First-principles data

crystal; symmetry; system; method; result
CsPbCl3 (cesium lead chloride); R3m, No. 160; (0001) in-plane biaxial strain of +1%; HSE06@PBE; computed smallest direct gap 2.455 eV
Fe4Ti2GeC; R-3m, No. 166; at the lattice parameters of Ti2Fe4SnC; DFT (PBEsol); "mean distance to the nearest neighbour 2.301 Å; mean distance from the Ge site to its 14 nearest neighbours 2.678 Å"